Calculated properties

compound  symmetry  functional  result  experiment
PbTiO3  C2/m  r2SCAN+rVV10 shifted to the HSE06 gap  refractive index at 589 nm (along b) 2.45; refractive index at 589 nm (at 42° from a) 2.46; refractive index at 589 nm (at 33° from c) 2.71  PbTiO3 (P4mm): refractive index 2.793 (at 488 nm, in the basal plane, 298 K)
K2RhCl2F4  I4/mmm  r²SCAN  Curie Weiss temperature -0.91 K  -
Y5ScSe6  C2/m  HSE06  computed band gap 0.00 eV  -
CsCaRhF6  Imma  r2SCAN shifted to the HSE06 gap  refractive index at 589 nm (along a) 1.64; refractive index at 589 nm (along b) 1.54; refractive index at 589 nm (along c) 1.54  -
K2MoCl2F4  C2/m  r2SCAN+U  other spins edge below the valence band top 1.30 eV; other spins edge above the conduction band bottom 1.06 eV  -
Sn(NH2)2F2  C2/m  r2SCAN+rVV10  elastic constant (C46) 1.7 GPa  -
Ir5PtAl6  Cmmm  r²SCAN  elastic constant (C11) 397 GPa; elastic constant (C12) 153 GPa; elastic constant (C13) 196 GPa; elastic constant (C22) 397 GPa; elastic constant (C23) 196 GPa; elastic constant (C33) 294 GPa  -
Ba4CoOs2O12  R-3m  r2SCAN+U  electrons per atom (filled shells, O 2p) 5.0; band centre from the Fermi level (filled shells, O 2p) -3.70 eV  -